the aqueous cleavage of the Si-H bond of SiH(SiH3)2-H (a cluster model of silicon) by water, 1 further explicit water, in pure water, direct path with no adduct | PBE0-D3(BJ)/SMD//B3LYP-D4 (remark: this method missed its lab check) | Gibbs energy of the reactant complex relative to the separated reactants (25 °C) 18.5 kJ/mol | Gibbs energy of the transition state relative to the separated reactants (Si-O forms, Si-H breaks and 2 H transfers, 25 °C) 152.5 kJ/mol | Gibbs energy of the product complex relative to the separated reactants (25 °C) -19.4 kJ/mol